{"formula": "cubic Sn2K2O3", "xc": "r2SCAN", "capacity for Li down to 1.5 V [mAh/g]": 0}